Simulation summary

Task: estimate the PET-OMat-S (machine-learned potential) result for ordered Hg₀.₅Zn₀.₅Se [#156].
Answer: bulk modulus 47 GPa

Q: What does PET-OMat-S (machine-learned potential) give for ilmenite-type ZnGeO3 [R-3]?
A: The bulk modulus is 162 GPa.